Computed values

formula & symmetry & theory & remark & result \\
\hline
Nb$_{8}$Mn & I4/mmm & GFN1-xTB (tight binding) & - & shear modulus (Hill average) 39.66 GPa; Young's modulus (Hill average) 105.0 GPa; elastic constant C11 136.7 GPa; elastic constant C12 77.12 GPa; elastic constant C13 81.02 GPa; elastic constant C33 139.3 GPa \\
In5N3As2 & R3m & PET-OMat-S (machine-learned potential) & - & shear modulus (Hill average) 26.32 GPa; Young's modulus (Hill average) 70.54 GPa; elastic constant C11 105.4 GPa; elastic constant C12 55.06 GPa; elastic constant C13 50.59 GPa; elastic constant C33 141.8 GPa \\
Zr$_{4}$InGa & C2/m & SevenNet-0 (machine-learned potential) & doubtful: it relaxed to a cell whose proportions differ from the given one's by over 8% & shear modulus (Hill average) 17.32 GPa; Young's modulus (Hill average) 49.34 GPa; Poisson's ratio (Hill average) 0.424; longitudinal speed of sound in a polycrystal 4.336 km/s; transverse speed of sound in a polycrystal 1.575 km/s; elastic Debye temperature 190.7 K \\
NbPt2Al5 & I4/mmm & MACE-MPA-0 (machine-learned potential) & - & shear modulus (Hill average) 66.89 GPa; Young's modulus (Hill average) 173.2 GPa; elastic constant C11 198.2 GPa; elastic constant C12 95.54 GPa; elastic constant C13 109.2 GPa; elastic constant C33 255.5 GPa \\